DFT results

We ran r2SCAN+rVV10 on non-polar orthorhombic HfO2 (space group Pbcn) doped with 6.25 cat.% Ti (in-plane lattice fixed to the polar phase's (001) plane at +2% biaxial strain, most stable orientation of this phase, one Hf30Ti2O64 special quasirandom structure) and found that its effective coordination number of Ti is 5.8, its mean bond length of Ti is 2.003 Å, its effective coordination number of Hf is 5.9, its mean bond length of Hf is 2.108 Å, its effective coordination number of O is 2.9 and its mean bond length of O is 2.100 Å.
When non-polar orthorhombic Hf0.25Zr0.75O2 (space group Pbcn) doped with 3.12 cat.% Ti (stress-free, Zr24Hf7TiO64 SQS supercell, one configuration) is calculated with r2SCAN+rVV10, the effective coordination number of Ti is 5.6, the mean bond length of Ti is 1.968 Å, the effective coordination number of Zr is 5.8, the mean bond length of Zr is 2.095 Å, the effective coordination number of Hf is 5.8 and the mean bond length of Hf is 2.079 Å.